When an O vacancy near the interface between monoclinic HfO2(001) and amorphous SiO2, HfO2 on top (1.5 Å from interface 1, on the monoclinic HfO2 side) is calculated with HSE (remark: one site in one model; a metastable level; the defect moves or rebonds away from this site; this method missed its lab check), the thermodynamic transition level ε(+2/+1) referenced to the valence band maximum of monoclinic HfO2 is 4.26 eV and the thermodynamic transition level ε(-1/-2) referenced to the valence band maximum of monoclinic HfO2 is 5.21 eV.